{"compound": "orthorhombic Li-Cu-Zn compound Li₂Cu₇Zn₃", "space_group": "Fmmm", "method": "DFT (r2SCAN)", "shear modulus μ [GPa]": 45, "elastic modulus (E) [GPa]": 118}
{"compound": "tetragonal EuLi₂SiSe₄", "space_group": "I4̄2m", "method": "DFT (r2SCAN)", "shear modulus μ [GPa]": 22, "elastic modulus (E) [GPa]": 56}
{"compound": "orthorhombic TeO₂", "space_group": "P2₁2₁2₁", "method": "r2SCAN+rVV10", "shear modulus μ [GPa]": 34, "elastic modulus (E) [GPa]": 76, "observed": "TeO2 (P41212): Young's modulus = 45 GPa; TeO2 (tetragonal, P41212): shear modulus = 20.42 GPa (293 K, Hill average from single-crystal constants, ultrasonic pulse)"}
{"compound": "trigonal barium niobium oxide (Ba₄Nb₂O₉)", "space_group": "P321", "method": "DFT (r2SCAN)", "shear modulus μ [GPa]": 34, "elastic modulus (E) [GPa]": 90}
{"compound": "orthorhombic titanium gallium antimonide (Ti₁₀Ga₃Sb₃)", "space_group": "Fmm2", "method": "DFT (PBEsol)", "shear modulus μ [GPa]": 72, "elastic modulus (E) [GPa]": 183}
{"compound": "hexagonal vanadium gallium carbide (V₂GaC)", "space_group": "P6₃/mmc", "method": "DFT (r2SCAN)", "shear modulus μ [GPa]": 131.9, "elastic modulus (E) [GPa]": 321}
{"compound": "Sc10In3Te3", "space_group": "P-62m", "method": "r2SCAN+rVV10", "shear modulus μ [GPa]": 49, "elastic modulus (E) [GPa]": 120}
{"compound": "Sr2Ag5Cd5", "space_group": "Cmmm", "method": "DFT (r2SCAN)", "shear modulus μ [GPa]": 24, "elastic modulus (E) [GPa]": 63}
{"compound": "trigonal calcium magnesium antimonide (CaMg₅Sb₄)", "space_group": "P3̄m1", "method": "r2SCAN+rVV10", "shear modulus μ [GPa]": 24, "elastic modulus (E) [GPa]": 60}
{"compound": "trigonal Ti₃C₂N", "space_group": "P3̄m1", "method": "DFT (r2SCAN)", "shear modulus μ [GPa]": 212, "elastic modulus (E) [GPa]": 507}
{"compound": "monoclinic rubidium iron titanium oxide (RbFeTi₃O₈)", "space_group": "Cm", "method": "r2SCAN+U", "shear modulus μ [GPa]": 53, "elastic modulus (E) [GPa]": 142}
{"compound": "Zr2Ta2C3", "space_group": "R-3m", "method": "DFT (r2SCAN)", "shear modulus μ [GPa]": 169, "elastic modulus (E) [GPa]": 412}
{"compound": "Ga5P3Se3", "space_group": "Pmm2", "method": "r2SCAN+rVV10", "shear modulus μ [GPa]": 38, "elastic modulus (E) [GPa]": 94}
{"compound": "hexagonal Ti₂CSb", "space_group": "P6₃/mmc", "method": "DFT (r2SCAN)", "shear modulus μ [GPa]": 54, "elastic modulus (E) [GPa]": 143}
{"compound": "orthorhombic Hf₂Sb₃Te", "space_group": "Pnnm", "method": "r2SCAN+rVV10", "shear modulus μ [GPa]": 44, "elastic modulus (E) [GPa]": 112}
{"compound": "rock-salt CaTe", "space_group": "Fm-3m", "method": "r2SCAN+rVV10", "shear modulus μ [GPa]": 27, "elastic modulus (E) [GPa]": 68}
{"compound": "MnTeO4", "space_group": "P2/c", "method": "r2SCAN+U", "shear modulus μ [GPa]": 63.9, "elastic modulus (E) [GPa]": 166}
{"compound": "orthorhombic cadmium zinc telluride (Cd₂ZnTe₃)", "space_group": "Imm2", "method": "r2SCAN+rVV10", "shear modulus μ [GPa]": 17, "elastic modulus (E) [GPa]": 44}
{"compound": "Cu3Au-type Pt₃Sc", "method": "DFT (r2SCAN)", "shear modulus μ [GPa]": 98, "elastic modulus (E) [GPa]": 255}
{"compound": "orthorhombic holmium ruthenium silicide (HoRuSi)", "space_group": "Pnma", "method": "DFT (r2SCAN)", "shear modulus μ [GPa]": 58, "elastic modulus (E) [GPa]": 154}
{"compound": "orthorhombic Ho₃SiS₂", "space_group": "Immm", "method": "DFT (r2SCAN)", "shear modulus μ [GPa]": 61, "elastic modulus (E) [GPa]": 149}
{"compound": "V8Rh", "space_group": "R-3", "method": "DFT (r2SCAN)", "shear modulus μ [GPa]": 49, "elastic modulus (E) [GPa]": 136}
{"compound": "trigonal zirconium telluride (Zr₅Te₆)", "space_group": "P3̄m1", "method": "DFT (PBEsol)", "shear modulus μ [GPa]": 48, "elastic modulus (E) [GPa]": 120}
{"compound": "ErO(OH)", "space_group": "P21/m", "method": "r2SCAN+rVV10", "shear modulus μ [GPa]": 68, "elastic modulus (E) [GPa]": 173}
{"compound": "trigonal thallium hafnium telluride (TlHfTe₂)", "space_group": "P3̄m1", "method": "r2SCAN+rVV10", "shear modulus μ [GPa]": 22, "elastic modulus (E) [GPa]": 57}
{"compound": "tetragonal iron arsenide (Fe₂As)", "space_group": "P4/nmm", "method": "DFT (r2SCAN)", "shear modulus μ [GPa]": 34, "elastic modulus (E) [GPa]": 91}
{"compound": "Zr4InC3", "space_group": "P63/mmc", "method": "DFT (r2SCAN)", "shear modulus μ [GPa]": 115, "elastic modulus (E) [GPa]": 279}
{"compound": "hexagonal vanadium palladium nitride (V₂PdN)", "space_group": "P6₃/mmc", "method": "DFT (r2SCAN)", "shear modulus μ [GPa]": 104, "elastic modulus (E) [GPa]": 272}
{"compound": "rhombohedral Ti-Ni-Zn compound Ti₃Ni₂Zn₃", "space_group": "R3̄m", "method": "DFT (r2SCAN)", "shear modulus μ [GPa]": 46, "elastic modulus (E) [GPa]": 125}
{"compound": "hexagonal hafnium antimonide (Hf₅Sb₄)", "space_group": "P6₃/mcm", "method": "DFT (r2SCAN)", "shear modulus μ [GPa]": 46, "elastic modulus (E) [GPa]": 122}
{"compound": "Li2Cu5Si4O14", "space_group": "P-1", "method": "r2SCAN+U", "shear modulus μ [GPa]": 53, "elastic modulus (E) [GPa]": 131}
{"compound": "orthorhombic Bi₂₄O₄₁As₂", "space_group": "P222", "method": "DFT (r2SCAN)", "shear modulus μ [GPa]": 29, "elastic modulus (E) [GPa]": 75}